First-principles data

Task: estimate the MACE-MPA-0 (machine-learned potential) result for NaLiCd3O4 [No. 8] (remark: without LO-TO splitting).
Answer: top optical phonon 498 cm⁻¹

Q: What does MACE-MPA-0 (machine-learned potential) give for ordered InP0.2Sb0.8 [No. 160] (+3% (0001) biaxial strain) (remark: without LO-TO splitting)?
A: The top optical phonon is 269 cm⁻¹.

Task: estimate the r²SCAN result for ordered Sn0.5Ge0.5O2 [No. 65] (remark: without LO-TO splitting).
Answer: top optical phonon 808 cm⁻¹

Task: estimate the HSE06 result for Ti6MoWCo4 [I4/mmm] (remark: without LO-TO splitting).
Answer: top optical phonon 309 cm⁻¹